First-principles data

orthorhombic AlNbO4 (aluminum orthoniobate) (Cmmm, No. 65) by GGA-PBE → electron effective mass 0.87 m_e
tetragonal MoGeSi(110) (I4mm, No. 107), 11.6 Å thick layer by r²SCAN → WF 4.2 eV
hexagonal In2GaAlO6 (P-6m2, No. 187) by LDA → calculated maximum gap around the Fermi energy 1.696 eV, calculated occupied-unoccupied gap 1.696 eV
monoclinic CoCu5(001) (P2/m, No. 10), 6.2 Å thick layer by RPBE → net magnetization 0.2 μB per atom